Simulation summary

Crystal & System & Theory & Remark & Result \\
\hline
SiO$_2$(101) (α-cristobalite, 4.9 single silanols/nm²) & reaction Zn-O-H* + SiCl4 → Zn-O-SiCl3* + HCl (next cycle's ligand exchange; following O-H* + ZnMe2 → O-ZnMe* + CH4 and then O-ZnMe* + H2O → O-Zn(OH)* + CH4; the grafted Zn is bonded to one O and one OH of the surface), 1.63 nm² cell & RPBE//r²SCAN+rVV10 & r2SCAN+rVV10 missed its lab check on barriers; a higher saddle may lie on the way; other bonds change too & reaction barrier measured from an intermediate 1.11 eV; relative energy of the TS (separated reactants = 0) 0.53 eV; reverse activation barrier from an intermediate 1.01 eV \\
H-terminated InN(0001) & reaction B(C2H5)3(g) + H* → B(C2H5)2* + C2H6(g) (exchange with a surface group; the molecule's C atom bonds to the surface group's H atom, and the rest of the molecule stays on the surface) at a surface In atom, H on three top atoms in four, 1.30 nm² cell & r²SCAN+rVV10 & not checked against measurements & transition-state energy relative to the adsorbed state 0.88 eV; saddle-point energy relative to the separated reactants 0.16 eV; energy barrier of the reverse surface reaction, from adsorbed products 0.62 eV; E$_a$,overall incl. desorption (largest energy increase from any state to a later one) 0.88 eV \\
Ge(110), with one H on each top Ge atom & etch step (*Ge)(*GeH)2Ge• + CH2F2(g) → (*Ge)(*GeH)2GeF + CH2F(g) (the dangling bond taking F from CH2F2), 1.36 nm² cell & HSE06-D3(BJ)//r²SCAN+rVV10 with a ωB97M-V cluster correction & r2SCAN+rVV10 missed its lab check on barriers; semilocal DFT tends to lower or remove radicals' barriers & intrinsic activation barrier (referenced to the adsorbed reactants) 1.59 eV; relative TS energy (separated reactants = 0) 1.44 eV; backward activation energy E$_a$,b (adsorbed products as reference) 1.18 eV; effective activation energy E$_a$,eff (largest rise from any state to any subsequent state, desorption included) 1.59 eV \\
bare amorphous Al2O3 & ligand transfer O* + NbCl5 → O-NbCl4* + Cl*, which hands Cl to a top Al atom (originally bonded to 3 O), 1.11 nm² cell & HSE06-D3(BJ)//r²SCAN+rVV10 & not checked against measurements; a higher saddle may lie on the way; a ligand has nearly transferred in the adsorbed state; one patch of a glass that a learned potential made & ΔE‡ relative to the adsorbed state 0.81 eV \\
bare monoclinic WO3(001) & etch step ClF3(g) → ClF (on 1 O) + 2 F (each on 1 W) (ClF3 breaking its Cl-F bond), 1.08 nm² cell & r²SCAN+rVV10 & not checked against measurements; the saddle covers only part of the step; the saddle may be that of another motion & ΔE‡ relative to the adsorbed state 0.67 eV; transition-state energy vs. reactants at infinite separation -0.45 eV; backward reaction barrier 1.48 eV \\
SnF4(001) & ligand transfer F* + GeCl4 → Cl* + GeFCl3, which hands Cl to a top Sn atom (originally bonded to 6 F), 1.65 nm² cell & RPBE//r²SCAN+rVV10 & r2SCAN+rVV10 missed its lab check on barriers & ΔE‡ relative to the adsorbed state 1.10 eV; transition-state energy vs. reactants at infinite separation 1.58 eV; transition-state energy relative to the adsorbed products 1.36 eV; E$_a$,overall (largest rise from any state to a later one, incl. desorption) 1.58 eV \\
(111) surface of diamond covered with hydrogen except at the reaction site & reaction NH3(g) → NH2* + H* (dissociative adsorption) at two neighbouring top atoms (bare C and bare C), 0.88 nm² cell & HSE06-D3(BJ)//r²SCAN+rVV10 & r2SCAN+rVV10 missed its lab check on barriers; a spin crossing wasn't calculated; its electronic state is in doubt & transition-state energy relative to the adsorbed state 0.63 eV; backward reaction barrier 3.77 eV \\
Si0.5Ge0.5(100)-(2×1), with one F on each dimer atom & etch step (*Ge)(*Si)(*SiF)GeF + HF(g) → (*Ge)(*SiF)GeF2 + *SiH (HF breaking the Ge-Si back bond), at the Ge that starts bonded to F at 1.75, Si at 2.40, Si at 2.47 and Ge at 2.44 Å, whose 2.40 Å bond breaks, 1.22 nm² cell & HSE06-D3(BJ)//r²SCAN+rVV10 & r2SCAN+rVV10 missed its lab check on barriers; one random arrangement of the alloy & intrinsic activation barrier (referenced to the adsorbed reactants) 1.97 eV; relative TS energy (separated reactants = 0) 1.50 eV; ΔE‡_rev 1.29 eV \\
F/H-terminated AlN(10$\bar{1}$0) (one F per surface Al, one H per surface N) & etch step *NH + HI(g) → I (on 1 Al) + *NH-H (HI splitting its H-I bond), 0.93 nm² cell & RPBE//r²SCAN+rVV10 & not checked against measurements & intrinsic activation barrier (referenced to the adsorbed reactants) 2.69 eV; relative TS energy (separated reactants = 0) 2.75 eV; ΔE‡_rev 0.14 eV; overall activation energy (maximum energy increase from any state to any subsequent state) 2.75 eV \\
clean GaAs(110) & reaction AsH3(g) → AsH2* + H* (dissociative adsorption; AsH2 goes to the Ga atom and H to the Sb atom) at two bonded surface atoms (bare Ga and bare Sb), 1.35 nm² cell & HSE06-D3(BJ)//r²SCAN+rVV10 & r2SCAN+rVV10 missed its lab check on barriers & transition-state energy relative to the adsorbed state 1.20 eV; saddle-point energy relative to the separated reactants 0.35 eV; backward reaction barrier 0.59 eV \\
otherwise bare β2(2×4)-reconstructed InAs(001) surface & reaction H2(g) + Cl* → H* + HCl(g) (exchange with a surface group; the molecule's H atom bonds to the surface group's Cl atom, and the rest of the molecule stays on the surface) at a surface In atom at the trench's edge, a neighbouring As bears H, 2.96 nm² cell & rev-vdW-DF2//r²SCAN+rVV10 & not checked against measurements & transition-state energy relative to the adsorbed state 1.03 eV; saddle-point energy relative to the separated reactants 0.97 eV; energy barrier of the reverse surface reaction, from adsorbed products 0.03 eV; E$_a$,overall incl. desorption (largest energy increase from any state to a later one) 1.28 eV \\
α-AlF$_3$(01$\bar{1}$2) with an added AlF$_3$ monomer & ligand transfer F* + Al(NMe2)3 → NMe2* + AlF(NMe2)2, which hands NMe2 to the added Al atom (originally bonded to 5 F), 1.92 nm² cell & r²SCAN+rVV10 & this method missed its lab check on barriers; a lower path may exist; no saddle was found; the barrier may be largely the molecule's release from another site; the product has a lower form & ΔE‡ relative to the adsorbed state 3.01 eV \\
fluorinated (111) facet of bixbyite In$_2$O$_3$ carrying 3.4 F per square nanometre & ligand transfer F* + HI → I* + HF, which hands I to a top In atom (originally bonded to 3 O and 3 F), 1.78 nm² cell & HSE06-D3(BJ)//r²SCAN+rVV10 & r2SCAN+rVV10 missed its lab check on barriers; the reagent may bind far more strongly at the surface's O & ΔE‡ relative to the adsorbed state 0.54 eV; E$_a$,overall (largest rise from any state to a later one, incl. desorption) 1.03 eV \\
Si(111) with a monolayer of H (one on each outermost Si atom) & etch step (*Si)3Si(CH3) + HCl(g) → (*Si)2SiCl(CH3) + *SiH (HCl breaking the Si-Si back bond), 1.15 nm² cell & HSE06-D3(BJ)//r²SCAN+rVV10 with a ωB97M-V cluster correction & r2SCAN+rVV10 missed its lab check on barriers; a lower path may exist & intrinsic activation barrier (referenced to the adsorbed reactants) 1.99 eV; relative TS energy (separated reactants = 0) 1.84 eV; ΔE‡_rev 1.71 eV; overall activation energy (maximum energy increase from any state to any subsequent state) 1.99 eV \\
GaN(10$\bar{1}$0) clean surface & reaction AsH3(g) → AsH2* + H* (dissociative adsorption; AsH2 goes to the Ga atom and H to the N atom) at two top atoms that face each other across a trough (bare Ga and bare N), 1.32 nm² cell & ωB97M-V//r²SCAN+rVV10 & r2SCAN+rVV10 missed its lab check on barriers & transition-state energy relative to the adsorbed state 0.35 eV; saddle-point energy relative to the separated reactants -0.51 eV; backward reaction barrier 1.53 eV \\
Ga$_2$O$_3$ in the amorphous state & reaction Ga-O + NH3 → Ga-NH2 + H-O of one molecule with one Ga-O bond, at one 1.84 Å bond picked as typical, with the attacked Ga bonded to 4 O, and the leaving O to 3 Ga at angles of 114° and 114° to the bond & rev-vdW-DF2 on r²SCAN+rVV10 geometries & barely checked against measurements; a learned potential made the glass; other bonds change too; probably about 0.2 eV too low, to judge by coupled cluster on molecules; the search is unsure in glasses with a metal; includes the molecule's move from another atom, where it may react more easily; the attacked bond doesn't fully break & activation energy E$_a$ from the lowest-energy pre-reaction state at the bond 2.34 eV \\